Computed values

According to GGA-PBEsol, Ba4Ca3Sr2 [C2/m] has a bulk modulus B of 12 GPa.

According to GGA-PBEsol, InSe2V [P-6m2] has a bulk modulus B of 56 GPa.

At the MACE-MPA-0 (machine-learned potential) level, Al9NiPt5 [R3] shows a bulk modulus B of 158 GPa.

At the PET-MAD-S 1.6 (machine-learned potential) level, Ca3N8Nb3Ta [R-3m] shows a bulk modulus B of 186 GPa.

At the SevenNet-0 (machine-learned potential) level, As3PSc8Se4 [R-3m] shows a bulk modulus B of 76 GPa.

At the GGA-PBEsol level, Au3Sb2Sn2 [C2/m] shows a bulk modulus B of 80 GPa.

At the MEAM (force field) level, Pt4Cu5 [I4/mmm] shows a bulk modulus B of 180 GPa.

At the Stillinger-Weber (force field) level, Cd5Hg7S10Se2 [Pm] shows a bulk modulus B of 63 GPa.

According to GGA-PBEsol, Ag2AuIn [I-4m2] has a bulk modulus B of 116 GPa.

According to GGA-PBEsol, Ni2CuSn4 [R-3m] has a bulk modulus B of 102 GPa.

At the MACE-MPA-0 (machine-learned potential) level, HfTiSi [Pnma] shows a bulk modulus B of 163 GPa.

According to PET-MAD-S 1.6 (machine-learned potential), AuCuSr2 [P21/m] has a bulk modulus B of 36 GPa.

According to GGA-PBEsol, Pt2Ta [Pnma] has a bulk modulus B of 279 GPa.

According to GGA-PBEsol, Bi3S2Sc6Te [C2/m] has a bulk modulus B of 77 GPa.

At the SevenNet-l3i5 (machine-learned potential) level, LaLuO3 [P63/mmc] shows a bulk modulus B of 127 GPa.

According to GGA-PBEsol, BaMnP2S8 [P-3] has a bulk modulus B of 36 GPa.

At the GGA-PBEsol level, GeMn3Nb2 [R-3m] shows a bulk modulus B of 231 GPa.

According to GGA-PBEsol, Pb3SSe3Zn [Amm2] has a bulk modulus B of 41 GPa.

According to HSE12, Mg6SeTe5 [C2/m] has a bulk modulus B of 53 GPa.

According to r²SCAN, CrIr3 [P63/mmc] has a bulk modulus B of 311 GPa.

According to GGA-PBEsol, Pd8AuIn2 [C2/m] has a bulk modulus B of 175 GPa.

According to r²SCAN, CuGdIn [P-62m] (remark: doubtful: it relaxed to a cell whose proportions differ from the given one's by over 8%) has a bulk modulus B of 80 GPa.

At the GGA-PBEsol level, PbTe [P63/mmc] shows a bulk modulus B of 43 GPa. Experimentally, PbTe (Fm-3m) has a bulk modulus of 42.6 GPa (single crystal, 200 K, from single-crystal elastic constants).

According to GGA-PBEsol, MgPdSr [Pnma] has a bulk modulus B of 47 GPa.